Computed values

| Compound | Space group | Case | Method | Remark | Result |
|---|---|---|---|---|---|
| diamond cubic silicon | #227 | (Cᵢ–Au_Si) defect complex, N↑ − N↓ equivalent to 0 μB at q = -1 and 1 μB at q = -2 | HISS | the same atoms are lower as another defect; the spin is unsure; may be a broken-symmetry spin state; such values missed their lab check | emission width at 0 K (hole capture at charge -2) 0.12 eV |
| w-aluminum nitride | - | Pd_Al center, N↑ − N↓ equivalent to 1 μB at q = +2 and 2 μB at q = +1 | HISS | such values missed their lab check | emission width at 0 K (electron capture at charge +2) 0.56 eV |
| 4H-silicon carbide | #186 | (Hᵢ–Cl_C) defect complex, k-type C site, M = 1 μB (q = +1), M = 0 μB (q = 0), metastable structure at q = 0 | DFT-HSE06 | depends on the cell's size; such values missed their lab check | emission width at 0 K (hole capture at charge 0) 0.46 eV |
| ordered Hf₀.₅Zr₀.₅O₂ | #7 | (Hᵢ–W_Hf) defect complex, total magnetic moment 2 μB for q = -1 and 1 μB for q = -2, metastable configuration at q = -1 | DFT-HSE06 | the host also self-traps holes; such values missed their lab check | emission width at 0 K (hole capture at charge -2) 0.48 eV |